LAK on r2SCAN geometries gives Zn2SnO4 (P4122) doped to 3.1×10²¹ cm⁻³ with Ta on the Sn sublattice (25% of sites) (periodic array of neutral dopants, at the undoped r2SCAN lattice, no spin-orbit coupling) (remark: not checked against measurements) a lowest Ta d-level centroid in the CB, E − E_VBM of 4.34 eV, an onset of the lowest Ta d-derived states in the conduction band above the valence band maximum of 4.10 eV, an upper edge of the lowest Ta d resonance inside the conduction band, referenced to the VBM of 4.49 eV, a fractional occupation of the lowest Ta d level in the CB of 11 % and a Ta-projected weight of the lowest Ta d state in the conduction band of 62 %.